| crystal | space group | system | method | nearest-neighbor distance of Mn at the dislocation core, charge state +2 [Å] | Löwdin charge on Mn at the dislocation core in charge state +2 [e] | Hirshfeld-projected atomic moment of manganese at the dislocation core for defect charge +2 [Bohr magnetons] | distance from the dislocation core center to the most stable site, q = +2 [Å] | ΔV/V (Voronoi) of its most favorable site in the clean core (q = +2) [%] |
|---|---|---|---|---|---|---|---|---|
| indium phosphide | F-43m, #216 | substitutional Mn on the In site at the P-core undissociated 60° dislocation, Burgers vector 1/2⟨110⟩, line along ⟨110⟩, glide plane (111), core structure: glide set, with a 5/7 ring and a single period, one defect per 16.7 Å of line | DFT-r2SCAN | 2.39 | 1.06 | 4.01 | 1.6 | -2.5 |